Q: What does HSE06-D3(BJ)//r2SCAN+rVV10 with a CCSD(T) cluster correction give for the reaction O-Sn(NMe2)2(OH)* + H2O → O-Sn(NMe2)(OH)2* + HNMe2 (co-reactant's ligand exchange; following O-H* + Sn(NMe2)4 → O-Sn(NMe2)3* + HNMe2 and then O-Sn(NMe2)3* + H2O → O-Sn(NMe2)2(OH)* + HNMe2; the grafted Sn is bonded to one O of the surface) on α-cristobalite SiO₂(101) with a single-silanol surface concentration of 4.9 × 10¹⁴ cm⁻² (1.63 nm² cell) (remark: r2SCAN+rVV10 missed its lab check on barriers)?
A: The transition-state energy above the adsorbed reactants is 0.45 eV, the relative energy of the TS (separated reactants = 0) is -0.29 eV, the activation barrier for the reverse reaction, starting from the adsorbed products is 1.06 eV and the effective barrier with desorption included (largest climb from any state to a later one along the reaction path) is 1.21 eV.

Task: estimate the RPBE//r2SCAN+rVV10 result for the reaction P(SiH3)3(g) + Cl* → P(SiH3)2* + SiH3Cl(g) (exchange with a surface group; the two bonds swap partners) at a surface Ge atom on Cl-covered Ge(111) (1.25 nm² cell) (remark: not checked against measurements; a higher saddle may lie on the way; the saddle covers only part of the step).
Answer: transition-state energy relative to the adsorbed state 3.31 eV, saddle-point energy relative to the separated reactants 3.49 eV, E_a,rev (from adsorbed products) 2.54 eV and overall reaction barrier, maximum energy rise from any state to a subsequent state, including product desorption 3.49 eV